Simulation summary

[HSE06 on r2SCAN geometries] amorphous form of InGaZnO₄, O atom (bonded to 2 In and 2 Ga at 1.93 to 2.44 Å), defect-free, melt-quenched sample 6 (remark: such values missed their lab check; a learned potential made the glass): C_Q (e²qQ/h) of ¹⁷O = 3.87 MHz